Simulation summary

BaBiPuO6 (P-31c) was studied in DFT-r2SCAN, where its nearest neighbours (Pu–O) equals 2.01 Å, its nearest neighbours (Bi–O) equals 2.34 Å and its nearest neighbours (Ba–O) equals 2.72 Å.

Within r²SCAN+rVV10, Rb2TcCl4F2 (C2/m) is found to have an energy above hull of 45 meV/atom, a cohesive energy of 3.80 eV/atom and a density of 3.53 g/cm³.

Within r²SCAN+rVV10, LaAuSb (P3m1) is found to have an electrons per atom (filled shells, Sb 5s) of 1.6, a band centre from the Fermi level (filled shells, Sb 5s) of -10.02 eV, an electrons per atom (filled shells, Sb 5p) of 3.7 and a band centre from the Fermi level (filled shells, Sb 5p) of -3.25 eV.

Within r²SCAN+rVV10, K2MnSe2S (P-1) is found to have a field gradient Vzz (Mn) of -1.77 ×10²¹ V/m², a field gradient's asymmetry (Mn) of 0.65, a quadrupole coupling size (Mn) of 14.1 MHz, a highest NQR line (Mn) of 3.95 MHz, a field gradient Vzz (S) of -5.12 ×10²¹ V/m² and a field gradient's asymmetry (S) of 0.43.

Within DFT-r2SCAN, ThFe2Ge2 (I4/mmm) is found to have an absorption of a small sphere in water (400 to 700 nm) of 15 μm²/μm³ and an absorption of a small sphere in water (700 to 1350 nm) of 5.1 μm²/μm³.

BaSrCu2S2F2 (P4mm) was studied in r²SCAN shifted to the HSE06 gap, where its refractive index at long wavelengths equals 2.22, its electronic permittivity equals 4.91, its refractive index at 589 nm equals 2.33, its birefringence at long wavelengths equals 0.123, its birefringence at 589 nm equals 0.169 and its Abbe number equals 13.

Within r²SCAN+rVV10, BaRhBiSb (P4/nmm) is found to have a field gradient Vzz (Ba) of -5.46 ×10²¹ V/m², a field gradient's asymmetry (Ba) of 0.00, a quadrupole coupling size (Ba) of 31.2 MHz, a highest NQR line (Ba) of 15.6 MHz, a field gradient Vzz (Rh) of -0.65 ×10²¹ V/m² and a field gradient's asymmetry (Rh) of 0.00.

Within DFT-r2SCAN, Hf5TiZn4 (P4/mmm) is found to have a volume of 18 Å³/atom.

NpMn2Si2 (I4/mmm) was studied in DFT-r2SCAN, where its interband ε2 (0.5 eV) equals 47, its interband ε2 (0.75 eV) equals 35, its interband ε2 (1 eV) equals 29, its interband ε2 (1.25 eV) equals 27, its interband ε2 (1.5 eV) equals 24 and its interband ε2 (2 eV) equals 20.

Within DFT-r2SCAN, the Mössbauer hyperfine parameters of 99Ru in ZrNb2Ru3 (Cmmm) is found to have a mean isomer shift against Ru metal of 0.00 mm/s.

CaNiIrSi2 (I-4m2) was studied in DFT-r2SCAN, where its resistivity times mean free path along worst axis equals 17.1 ×10⁻¹⁶ Ω m².

C16H14 (C2/c) was studied in r²SCAN+rVV10, where its electron density of states mass equals 1.7 m_e, its effective density of conduction states at 300 K equals 5.7e+19 per cm³, its distance to the next conduction band equals 0.00 eV, its hole mass equals 4.6 m_e, its hole density of states mass equals 11 m_e and its effective density of valence states at 300 K equals 9.4e+20 per cm³.

SrPtIn2 (Cmcm) was studied in DFT-r2SCAN, where its shear modulus equals 30.2 GPa, its Young's modulus equals 77.7 GPa, its Poisson ratio equals 0.28, its density equals 8.66 g/cm³, its hydrostatic bulk modulus equals 57.0 GPa and its universal anisotropy index equals 0.72.

Tl2MnCl3F (Immm) was studied in DFT-HSE06, where its theoretical band gap equals 3.4 eV.

Within DFT-r2SCAN, Sc2Fe2Si2C (C2/m) is found to have a nearest neighbours (Fe–C) of 1.74 Å, a nearest neighbours (Fe–Si) of 2.22 Å and a nearest neighbours (Sc–C) of 2.43 Å.

TiTa2VC4 (P2/m) was studied in DFT-r2SCAN, where its magnetic moment equals 0.0 μB/atom.

AgZnTe2 (I-42d) was studied in r²SCAN+rVV10, where its shear modulus equals 4.8 GPa, its Young's modulus equals 14.0 GPa, its Poisson ratio equals 0.45, its density equals 6.09 g/cm³, its hydrostatic bulk modulus equals 50.1 GPa and its universal anisotropy index equals 7.3.

Within DFT-r2SCAN, NaNb2O4(PO4) (P212121) is found to have a nearest neighbours (P–O) of 1.53 Å, a nearest neighbours (Nb–O) of 1.81 Å and a nearest neighbours (Na–O) of 2.35 Å.

Within DFT-r2SCAN, MoRu3 (Pmmn) is found to have a mean Bader charge (Mo) of 0.82 e and a mean Bader charge (Ru) of -0.27 e.

ZnMn2O4 (I41/amd) was studied in r²SCAN+U, where its magnetic moment equals 0.0 μB/atom.

RbNaS (P4/nmm) was studied in r²SCAN+rVV10, where its quadrupole coupling size (Na) equals 0.664 MHz, its highest NQR line (Na) equals 0.332 MHz, its field gradient Vzz (S) equals 0.55 ×10²¹ V/m², its field gradient's asymmetry (S) equals 0.00, its quadrupole coupling size (S) equals 0.925 MHz and its highest NQR line (S) equals 0.462 MHz.

Rb3YNb2O8 (P-3m1) was studied in DFT-r2SCAN, where its distance to the next valence band equals 0.00 eV.

EuZn2P2 (P-3m1) was studied in DFT-r2SCAN, where its quadrupole coupling size (Zn) equals 3.01 MHz, its highest NQR line (Zn) equals 0.903 MHz, its field gradient Vzz (P) equals -1.18 ×10²¹ V/m² and its field gradient's asymmetry (P) equals 0.00.

Within r²SCAN+rVV10, Cs3Rb(TeO3)2 (P-3m1) is found to have a formation energy of -1.7 eV/atom.